First-principles data

Q: What does r²SCAN give for Cs5AuBi2 (space group No. 166)?
A: The formation energy from the elements is -0.5 eV per atom.

Task: estimate the r²SCAN result for a (11-26)-oriented Dy3Mn2Co7 surface (space group No. 166).
Answer: vacuum work function 3.5 eV

Task: estimate the r²SCAN result for a (201)-oriented BaNb2O6 surface (space group No. 51) (remark: may be polar).
Answer: surface energy per unit area 0.9 J/m^2

Q: What does r²SCAN+rVV10 give for AcMnO3 (space group No. 221)?
A: The bulk modulus K is 192 GPa.

Q: What does r²SCAN give for a (101)-oriented tetragonal Cd3P2 surface (remark: on (101), C next to Cd, H to P)?
A: The DFT-r2SCAN energy of side-by-side CH4 dissociation products is 0.61 eV.

Q: What does RPBE give for a (0001)-oriented ε-Hf3N2 surface (slab: large)?
A: The ΔE_H (RPBE) is -1.192 eV.

Q: What does r²SCAN, against HSE06's band edges give for a K_Sr center in SrAl4O7 (space group No. 15)?
A: The acceptor ionization energy is 1.07 eV and the energy separation between the deepest defect level and the nearest band edge is 1.07 eV.

Task: estimate the r²SCAN result for VCr2AlB4 (space group No. 47).
Answer: density 5.29 g cm⁻³, formation energy ΔEcp relative to the most competing phases -26 meV per atom, atomisation energy per atom 5.56 eV per atom and DOS at the Fermi level 0.42 per eV per atom